First-principles data

cubic Ge<sub>7</sub>C [P-43m, no. 215], -1.6% biaxial strain in the (111) plane / CHGNet 0.3.0 (machine-learned potential) / E(ε) − E(0): 1.074 meV atom⁻¹ / half-trace of the in-plane stress tensor (compression negative): -0.598 GPa
monoclinic Ir<sub>7</sub>Ni<sub>3</sub> [C2/m, no. 12], +1.5% biaxial strain in the (001) plane / SevenNet-0 (machine-learned potential) / E(ε) − E(0): 6.845 meV atom⁻¹ / half-trace of the in-plane stress tensor (compression negative): 5.332 GPa